Q: What does r2SCAN give for Hf4InN [P2/m]?
A: The shear modulus G is 64 GPa and the E-modulus is 167 GPa.

Q: What does r2SCAN+rVV10 give for CuGa4As3Te2 [I-4m2]?
A: The formation energy is -0.38 eV/atom.

Task: estimate the r2SCAN+U result for Mn3Al2Si3O12 [Ia-3d] (remark: the magnetic order is undecided).
Answer: maximum atomic magnetic moment μ_max 4.36 μB, net magnetization 0.00 T and ferromagnetic stabilization energy relative to the lowest competing magnetic order -3 meV per magnetic atom

Task: estimate the r2SCAN result for BiCu3Al4O12(310) surface [Im-3] (remark: may be polar).
Answer: surface energy σ 1.42 J m-2

Q: What does r2SCAN+rVV10 give for Cs2UO4(111) surface [Pbam]?
A: The surface energy σ is 0.51 J m-2.

Task: estimate the an optimally tuned hybrid (PBE-based, with a spin-orbit correction) result for Ba3In4O9 [R32].
Answer: calculated difference between the minimum direct gap and the fundamental gap with the optimally tuned hybrid functional 0.00 eV

Task: estimate the an optimally tuned hybrid (PBE-based, with a spin-orbit correction) result for K2VSbSe2S3 [Ama2].
Answer: calculated difference between the minimum direct gap and the fundamental gap with the optimally tuned hybrid functional 0.00 eV

Task: estimate the r2SCAN result for LaAlI6 [P-1].
Answer: theoretical density 3.90 g/cm³, energy relative to the most stable decomposition products 9 meV per atom and cohesive energy 3.16 eV/atom

Q: What does r2SCAN give for MnCo5Pt4 [Cmcm]?
A: The volume is 13.2 A^3/atom.

Q: What does r2SCAN+rVV10 give for TiH6C2P2O6 [P6_3]?
A: The formation energy is -1.52 eV/atom.

Task: estimate the PBEsol result for Cs3Sc8Th3Se16(0001) surface [R-3m].
Answer: surface energy σ 0.28 J m-2

Task: estimate the r2SCAN result for LiInO2 [Pmm2].
Answer: bulk modulus B 119 GPa

Task: estimate the r2SCAN result for NaLi5BeTe4 [C2/c].
Answer: splitting between the top two valence bands at the VBM 0.02 eV

Q: What does r2SCAN give for GdAg24AlRh6F48 [P-1]?
A: The theoretical density is 6.43 g/cm³, the energy relative to the most stable decomposition products is 10 meV per atom and the cohesive energy is 3.57 eV/atom.

Task: estimate the r2SCAN result for NaCaIr2O6(001) surface [Pmmn] (remark: on (001), next to O).
Answer: r2SCAN energy of H2 fragments coadsorbed on neighboring sites -1.18 eV

Q: What does optB86b-vdW give for LiSbO2 [C2/c]?
A: The formation energy is -1.68 eV/atom.

Task: estimate the r2SCAN+rVV10 result for Sc2Pt2SnTe [P-4m2].
Answer: formation energy -1.20 eV/atom

Q: What does HSE06, as a correction to r2SCAN+rVV10 give for beta-NaFeO2-type CdGeN2(100) surface?
A: The HSE06-calculated ionization energy (IE) is 6.40 eV and the E_vac − EC (HSE06) is 4.09 eV.

Q: What does r2SCAN give for SrYSc2Si2S2 [Pmmn]?
A: The volume is 21.0 A^3/atom.

Q: What does r2SCAN+rVV10 give for CuMgInTe3(010) surface [Cm]?
A: The surface energy σ is 0.46 J m-2.

Task: estimate the r2SCAN result for Co5Cu3Al7Si [R3m].
Answer: calculated VBM–CBM gap 0.00 eV

Task: estimate the r2SCAN result for the (01-1) surface of Ca8Ti7TcO24 [P-1].
Answer: surface energy σ 1.29 J m-2

Task: estimate the vdW-DF-cx result for LiGe6(BF4)N6F6 [P21].
Answer: formation energy -1.58 eV/atom

Task: estimate the r2SCAN result for CsPt5Ga8 [P-3m1].
Answer: shear modulus G 19 GPa and E-modulus 52 GPa

Task: estimate the r2SCAN result for KLaSiO4 [Pnma].
Answer: theoretical density 4.62 g/cm³, energy relative to the most stable decomposition products -32 meV per atom and cohesive energy 6.15 eV/atom

Task: estimate the r2SCAN result for Zr13Hg6N8 [P-3m1].
Answer: formation energy -1.25 eV/atom

Task: estimate the DD-r2SCANH with spin-orbit coupling result for In4Se3 [Pnnm].
Answer: smallest vertical gap relative to the band gap Eg, both from DD-r2SCANH 0.02 eV

Q: What does r2SCAN give for Nb2O5 [I-4]?
A: The calculated VBM–CBM gap is 2.73 eV.
Measurements on Nb2O5 (amorphous) find a band gap of 3.4 eV.

Q: What does r2SCAN+rVV10 give for Na5In2Ga3O10(21-2) surface [P-1]?
A: The surface energy σ is 0.88 J m-2.

Task: estimate the r2SCAN result for Rb3Sc8S12 [C2/m].
Answer: net magnetic moment μ 0.00 Bohr magnetons per atom

Q: What does band alignment (HSE06, as a correction to r2SCAN+rVV10) give for BaSrZnTeO6(111) surface [F-43m] (against: water) (remark: from the mean of two faces 0.5 eV apart; about 1.1 eV less on a face of like energy; the crystal distorts in a learned potential)?
A: The HSE06 limiting driving force for water splitting at pH 7 on the most stable surface is 0.71 eV.

Task: estimate the r2SCAN result for MgSe [Cmc21].
Answer: volume 25.6 A^3/atom